{"formula": "isolated slab with 6 metal-atom layers built from bulk P21/c ZrO2 in the (001) orientation", "case": "with 3 H2O taken up on each face per 27 Å² cell", "xc": "HSE06 on r²SCAN+rVV10 geometries", "remark": "not checked against measurements", "energy above the monoclinic bulk (space group P21/c), with H2O referenced to the free molecule at 0 K [meV per cation]": -52.7}